Calculated properties

[r2SCAN+rVV10] monoclinic AlClSe in C2/m: field gradient Vzz (Cl) = 12.9 ×10²¹ V/m², field gradient's asymmetry (Cl) = 0.10, quadrupole coupling size (Cl) = 25.5 MHz, highest NQR line (Cl) = 12.8 MHz